Computed values

Task: estimate the HSE12 result for orthorhombic Ca₃Pt₃NiPd₂Ge₆ (F222) (remark: doubtful: it includes the strain energy of another functional's geometry).
Answer: energy of mixing from CaPtPdGe2 and CaPtNiGe2 in the I-4m2 structure -8.86 meV/atom